DFT results

1. Si dangling bond back-bonded to three O atoms near the Si(001)/SiO₂ interface, model 4, 3.3 Å into the amorphous SiO2 from interface 1, total charge +1, reaction: Si-H + H on an anion → bare Si + H2: r2SCAN + harmonic transition-state theory (remark: one path at one site in one model; only H's modes are counted, with one too many at the saddle; no tunnelling; the same calculation in HSE06 missed its lab check) kinetic isotope effect on the forward rate, hydrogen over deuterium (at 125 °C) 2.7, kinetic isotope effect on the forward rate, hydrogen over deuterium (at 400 °C) 1.6, kinetic isotope effect on the reverse rate, hydrogen over deuterium (at 125 °C) 1.5, kinetic isotope effect on the reverse rate, hydrogen over deuterium (at 400 °C) 1.3